First-principles data

- wurtzite AlN in P6$_{3}$mc, native Al interstitial, charge +3, atom: N with 5 Al at 1.87 to 2.15 Å, 2.1 Å from the defect: PBEsol ΔSCF on r2SCAN geometries (remark: such values missed their lab check) N 1s core-level shift relative to the perfect crystal 2.22 eV
- surface-hydroxylated m-HfO$_{2}$($\bar{1}$11) (2.3 OH_t and 2.3 OH_br per nm²), N atom (in C9H24HfN3; bonded to 2 C and Hf, and to Hf of the surface; one of 2 alike) of the adsorbed product of the step O-H* + Hf(NEtMe)4 → O-Hf(NEtMe)3* + HNEtMe, surface concentration Γ = 0.76 nm⁻²: HSE06 ΔSCF on r2SCAN+rVV10 geometries (remark: not checked against measurements; the product may have lower forms) N 1s BE shift with respect to N attached to 2 C and one Hf in gas-phase tetrakis(ethylmethylamino)hafnium 0.26 eV
- adsorbate-free Cu(111), N atom (in C2H6N; bonded to 2 C, and to 2 Cu of the surface) of the adsorbed product of the step SiMe3* → SiMe2* + Me* (earlier: SiMe3(NMe2) dissociates at its bond to NMe2), surface concentration Γ = 1.14 nm⁻²: PBEsol ΔSCF on r2SCAN+rVV10 geometries (remark: not checked against measurements; the product may have lower forms) N 1s BE shift from N attached to 2 C and one Si in TMSDMA vapor, after addition of the adsorbate-free substrate's work function -1.05 eV
- adsorbate-free Ru(0001), N atom (bonded to 2 C and Ti) of intact adsorbed Ti(NMe2)4, surface concentration Γ = 0.99 nm⁻²: r2SCAN ΔSCF on r2SCAN+rVV10 geometries (remark: not checked against measurements; the hole is probably overscreened in this small cell; a charge-transfer final state, so the main line may lie higher) N 1s binding energy shift with respect to N bound to 2 C and one Ti in gas-phase TDMAT (work function of the adsorbate-free surface added) -0.01 eV, final-state (screening) part of the N 1s shift (relative to N bonded to 2 C and Ti in gaseous Ti(NMe2)4, after adding the adsorbate-free surface's work function) -1.79 eV
- adsorbate-free Mo(110), N atom (bonded to 2 C and Hf) of intact adsorbed Hf(NMe2)4, surface concentration Γ = 0.89 nm⁻²: r2SCAN ΔSCF on r2SCAN+rVV10 geometries (remark: not checked against measurements; the hole is probably overscreened in this small cell; a charge-transfer final state, so the main line may lie higher) N 1s core-level shift (CLS) referenced to N with 2 C and one Hf as neighbors in the free Hf(NMe2)4 molecule, with the adsorbate-free substrate's work function added 0.00 eV, final-state (screening) part of the N 1s shift (relative to N bonded to 2 C and Hf in gaseous Hf(NMe2)4, after adding the adsorbate-free surface's work function) -1.61 eV
- hydroxylated MgO(111) substrate with 13.1 × 10¹⁴ bridging OH groups/cm², N atom (in C6H6N; bonded to H and C, and to 3 Mg of the surface; donating 2 H bonds to O) of the adsorbed product of the step OH* + aniline → NHPh* + H2O, surface concentration Γ = 1.09 nm⁻²: PBEsol ΔSCF on r2SCAN+rVV10 geometries (remark: not checked against measurements; the product may have lower forms) ΔBE(N 1s) vs. N bonded to 2 H and C in C6H5NH2(g) -5.13 eV
- β-Si$_{3}$N$_{4}$, As incorporated on the Si sublattice, charge +1, atom: N with 2 Si at 1.76 Å and 1 As at 1.78 Å, 1.8 Å from the defect: PBEsol ΔSCF on r2SCAN geometries (remark: such values missed their lab check) N 1s BE shift referenced to the same crystallographic site in the pristine host 1.24 eV, N 1s core-level shift with respect to the site-averaged pristine bulk value 1.34 eV
- diamond (C), substitutional As atom adjacent to a substitutional N atom, charge 0, atom: N with 2 C at 1.38 Å and 1 As at 1.70 Å, part of the defect: PBEsol ΔSCF on r2SCAN geometries (remark: such values missed their lab check) N 1s core-level binding energy shift relative to substitutional N on the C site in charge state +1 -5.26 eV
- sinoite (Si$_{2}$N$_{2}$O), Al incorporated on the Si sublattice adjacent to a vacant O site, charge +1, atom: N with 2 Si at 1.70 to 1.71 Å and 1 Al at 1.75 Å, 1.7 Å from the defect: r2SCAN ΔSCF (remark: such values missed their lab check) N 1s core-level shift relative to the perfect crystal 0.16 eV, initial-state contribution to the N 1s core-level shift relative to the perfect crystal 0.23 eV, screening contribution to the N 1s binding-energy shift with respect to the pristine crystal -0.07 eV
- (111) surface of iridium with 25% of its fcc hollows occupied by oxygen in a 2×2 superstructure, N atom (bonded to H and 2 Si; donating an H bond to O) of intact adsorbed SiMe3(NHSiMe3), surface concentration Γ = 0.98 nm⁻²: RPBE ΔSCF on r2SCAN+rVV10 geometries (remark: not checked against measurements) core-level N 1s binding-energy shift (relative to N bonded to H and 2 Si in gaseous SiMe3(NHSiMe3), after adding the adsorbate-free surface's work function) -0.65 eV
- SiO$_{2}$ on polar-face GaN, N atom (bonded to 4 Ga at 1.94 to 1.95 Å; 5.9 Å into the GaN from the interface at the N face (000-1) of GaN) in a stack: HSE06 ΔSCF (remark: atoms' shifts narrowly missed their lab check; one small model of the interface) core-level shift (CLS) of N 1s from its mean binding energy at interior sites of the GaN -0.02 eV
- adsorbate-free Rh(111), N atom (bonded to 2 C and Zr, and to Rh of the surface; one of 3 alike) of intact adsorbed ZrCp(NMe2)3, surface concentration Γ = 1.01 nm⁻²: r2SCAN ΔSCF on r2SCAN+rVV10 geometries (remark: not checked against measurements) N 1s XPS chemical shift vs. N bonded to 2 C and Zr in gas-phase CpZr[N(CH3)2]3 (adsorbate-free surface work function added) 0.95 eV, initial-state part of the N 1s shift (relative to N bonded to 2 C and Zr in gaseous ZrCp(NMe2)3, after adding the adsorbate-free surface's work function) 3.23 eV, final-state (screening) part of the N 1s shift (relative to N bonded to 2 C and Zr in gaseous ZrCp(NMe2)3, after adding the adsorbate-free surface's work function) -2.28 eV
- SiO$_{2}$ on polar-face Al$_{0.25}$Ga$_{0.75}$N, N atom (bonded to 2 Al at 1.85 to 1.87 Å and 2 Ga at 1.91 to 1.98 Å; 0.9 Å into the Al0.25Ga0.75N from the interface at the N face (000-1) of Al0.25Ga0.75N) in a stack: r2SCAN ΔSCF on HSE06 geometries (remark: atoms' shifts narrowly missed their lab check; one small model of the interface) core-level shift (CLS) of N 1s from its mean binding energy at interior sites of the Al$_{0.25}$Ga$_{0.75}$N -0.22 eV
- bare NiAl(110), N atom (bonded to H and 2 C, and to Al of the surface) of intact adsorbed HNEtMe, coverage 1.08 per nm²: PBEsol ΔSCF on r2SCAN+rVV10 geometries (remark: not checked against measurements) core-level N 1s binding-energy shift (relative to N bonded to H and 2 C in gaseous HNEtMe, after adding the adsorbate-free surface's work function) 0.30 eV
- amorphous SiO2 with 4.1 Si-CH3 per nm², N atom (in a molecule with no bond to the surface; bonded to N and C) of intact adsorbed benzotriazole, coverage 0.69 per nm²: PBEsol ΔSCF on r2SCAN+rVV10 geometries (remark: not checked against measurements; one small patch, and a learned potential made the glass) core-level N 1s binding-energy shift (relative to N bonded to N and C in gaseous benzotriazole) -1.32 eV
- pseudomorphic Al0.25Ga0.75N on GaN(0001), N atom (bonded to 1 Al at 1.90 Å and 3 Ga at 1.92 to 1.99 Å; 2.3 Å from the defect's centre; 6.2 Å into the Al0.25Ga0.75N from the interface at the Ga face (0001) of GaN) at interstitial H (charge -1; 4.8 Å into the Al0.25Ga0.75N from the interface at the Ga face (0001) of GaN) in a stack: HSE06 ΔSCF (remark: atoms' shifts narrowly missed their lab check; one small model of the interface; the alloy is an ordered stand-in) N 1s chemical shift relative to the same atom in the absence of the defect -0.58 eV
- amorphous Al$_{2}$O$_{3}$ with a surface OH density of 7.2 nm⁻², N atom (in C12H31N4W; bonded to 2 C and W; accepting an H bond from O) of reacted W(NtBu)2(NMe2)2 (turned into C12H31N4W (with H from the slab, on O)), surface concentration Γ = 0.45 nm⁻²: r2SCAN ΔSCF on r2SCAN+rVV10 geometries (remark: not checked against measurements; one small patch, and a learned potential made the glass; the surface is metastable, as it has a lower form; other products may be lower) core-level N 1s binding-energy shift (relative to N bonded to 2 C and W in gaseous W(NtBu)2(NMe2)2) 0.13 eV, initial-state part of the N 1s shift (relative to N bonded to 2 C and W in gaseous W(NtBu)2(NMe2)2) 0.83 eV, final-state (screening) part of the N 1s shift (relative to N bonded to 2 C and W in gaseous W(NtBu)2(NMe2)2) -0.70 eV
- Si3N4 on Si(001), N atom (bonded to 3 Si at 1.70 to 1.73 Å; 3.8 Å into the amorphous Si3N4 from the interface) in a stack: HSE06 ΔSCF (remark: atoms' shifts narrowly missed their lab check; one small model of the interface) N 1s CLS vs. mean BE inside a-Si$_{3}$N$_{4}$ -0.42 eV
- GaN(0001) with an overlayer of Al$_{2}$O$_{3}$, N atom (bonded to 3 Ga at 1.93 to 1.97 Å and 1 Al at 1.98 Å; 3.5 Å from the defect's centre; 0.8 Å into the GaN from the interface at the N face (000-1) of GaN) at interstitial H (charge +1; 2.3 Å into the GaN from the interface at the N face (000-1) of GaN) in a stack: PBEsol ΔSCF on HSE06 geometries (remark: atoms' shifts narrowly missed their lab check; one small model of the interface; the glass has partly ordered) N 1s binding energy minus its average over interior sites of the GaN without the defect 0.38 eV, initial-state (IS) core-level shift ΔE$_{IS}$ of N 1s, with the mean binding energy inside the defect-free GaN taken as zero 0.25 eV, final-state shift ΔE$_{fin}$(N 1s) relative to the defect-free GaN interior mean 0.13 eV
- amorphous Al$_{2}$O$_{3}$ on an amorphous Si$_{3}$N$_{4}$ substrate, N atom (bonded to 2 Si at 1.70 to 1.71 Å and 1 Al at 1.82 Å; 1.5 Å into the amorphous Si3N4 from the interface) in a stack: PBEsol ΔSCF on HSE06 geometries (remark: atoms' shifts narrowly missed their lab check; one small model of the interface) N 1s CLS vs. mean BE inside a-Si$_{3}$N$_{4}$ 0.03 eV, N 1s binding energy shift without final-state screening, measured from the average line inside the amorphous Si$_{3}$N$_{4}$ 0.12 eV, final-state contribution to the N 1s core-level shift relative to the mean line inside the amorphous Si$_{3}$N$_{4}$ -0.09 eV
- Si3N4 on the polar faces of GaN, N atom (bonded to 1 H at 1.03 Å, 2 Si at 1.83 to 1.88 Å and 1 Ga at 1.99 Å; 3.0 Å from the defect's centre; 1.0 Å into the amorphous Si3N4 from the interface at the Ga face (0001) of GaN) at an N vacancy (charge -1; 3.7 Å into the amorphous Si3N4 from the interface at the Ga face (0001) of GaN) in a stack: PBEsol ΔSCF on HSE06 geometries (remark: atoms' shifts narrowly missed their lab check; one small model of the interface; includes a wider rearrangement of the stack; atoms move off their sites) N 1s chemical shift relative to the same atom in the absence of the defect -0.50 eV, ΔE$_{B}$^initial(N 1s) vs. the same atom without the defect -0.48 eV, screening part of the defect-induced N 1s core-level shift (same atom, with vs. without the defect) -0.02 eV
- Si$_{3}$N$_{4}$ on polar-face Al$_{0.25}$Ga$_{0.75}$N, N atom (bonded to 3 Si at 1.71 to 1.83 Å; 6.3 Å from the defect's centre; 5.7 Å into the amorphous Si3N4 from the interface at the metal face (0001) of Al0.25Ga0.75N) at interstitial H (charge +1; 1.5 Å into the amorphous Si3N4 from the interface at the metal face (0001) of Al0.25Ga0.75N) in a stack: r2SCAN ΔSCF on HSE06 geometries (remark: atoms' shifts narrowly missed their lab check; one small model of the interface; includes this model's interface dipole) N 1s binding energy minus its average over interior sites of the Al$_{0.25}$Ga$_{0.75}$N without the defect 0.45 eV
- uncovered (111) face of CoSi$_{2}$ with a terminal silicon–cobalt–silicon trilayer, N atom (bonded to 2 C and Sn, and to Si of the surface; N-C 1.48 to 1.49 Å, N-Sn 2.33 Å, N-surface Si 1.94 Å) of intact adsorbed Sn(NMe2)4, surface concentration Γ = 0.91 nm⁻²: RPBE ΔSCF on r2SCAN+rVV10 geometries (remark: not checked against measurements; partly dissociated, with a bond stretched by over 18%; at best metastable, as a reacted form is lower) vacuum-referenced N 1s binding-energy shift (using the adsorbate-free surface work function) relative to N bonded to 2 C and Sn in gaseous Sn(NMe2)4 0.92 eV
- clean RuAl(110) slab, N atom (bonded to H and 2 C, and to Ru of the surface) of intact adsorbed HNEtMe, surface concentration Γ = 1.00 nm⁻²: RPBE ΔSCF on r2SCAN+rVV10 geometries (remark: not checked against measurements) core-level N 1s binding-energy shift (relative to N bonded to H and 2 C in gaseous HNEtMe, after adding the adsorbate-free surface's work function) 0.03 eV